Computed values

According to r2SCAN+rVV10 shifted to the HSE06 gap, monoclinic Zn$_{2}$MnTe$_{3}$ (space group Cc) has a calculated E$_{onset}$ − E$_{g}$ of 0.10 eV, an E$_{onset}$ (direct absorption, α = 10/μm) of 3.02 eV, an α$_{direct}$ at λ = 589 nm of 0.00 per μm and a photovoltaic efficiency limit of a 0.5 μm film from direct optical transitions of 7.2 %.

At the r2SCAN+U shifted to the HSE06 gap level, monoclinic AgMn$_{3}$(H$_{2}$AsO$_{4}$)(AsO$_{4}$)$_{2}$ (space group C2/c) shows a static index of refraction (electronic only) of 1.82, a clamped-ion dielectric permittivity ε(∞) of 3.31, an optical constant n at 589 nm of 1.85, a long-wavelength Δn of 0.030, a birefringence at 589 nm of 0.031 and an Abbe number of 35.

At the r2SCAN+rVV10 level, monoclinic C$_{3}$H$_{5}$BrN$_{2}$O (space group P2$_{1}$/c) shows a b-axis electron effective mass of 1.3 m_0, an electron effective mass at 4° from the normal to the ab plane of 2.0 m_0 and an effective electron mass at 4° to the a direction of 3.8 m_0.

According to r2SCAN, orthorhombic PtCu$_{2}$Au$_{5}$ (space group Pbam) has an ε$_{2}$ at 3 eV excluding the intraband (Drude) term of 9.4 and an ε$_{2}$ at 5 eV excluding the intraband (Drude) term of 5.0.

According to r2SCAN, tetragonal Sr$_{2}$MgRh$_{3}$As$_{4}$ (space group P$\bar{4}$m2) has an ε$_{2}$ at 0.5 eV excluding the intraband (Drude) term of 64, an ε$_{2}$ at 0.75 eV excluding the intraband (Drude) term of 39, an ε$_{2}$ at 1 eV excluding the intraband (Drude) term of 25, an ε$_{2}$ at 1.25 eV excluding the intraband (Drude) term of 18, an ε$_{2}$ at 1.5 eV excluding the intraband (Drude) term of 14 and an ε$_{2}$ at 2 eV excluding the intraband (Drude) term of 7.0.

According to r2SCAN+rVV10 shifted to the HSE06 gap, KAgTeBr6 (space group P312) has an E$_{onset}$ (direct absorption, α = 1/μm) of 2.96 eV, a calculated E$_{onset}$ − E$_{g}$ of 0.07 eV, an E$_{onset}$ (direct absorption, α = 10/μm) of 3.29 eV, an α$_{direct}$ at λ = 589 nm of 0.00 per μm and a photovoltaic efficiency limit of a 0.5 μm film from direct optical transitions of 5.1 %.

At the r2SCAN+rVV10 level, monoclinic Hg$_{2}$SiF$_{5}$ (space group Cm) shows a minimum silicon–fluorine bond distance d$_{min}$ of 1.61 Å and a shortest Hg–Hg bond length of 2.66 Å.

According to r2SCAN+rVV10, BaSr2SnS4 (space group Imma) has an elastic stiffness C44 of 20.0 GPa, an elastic stiffness C55 of 19.7 GPa and an elastic stiffness C66 of 52.1 GPa.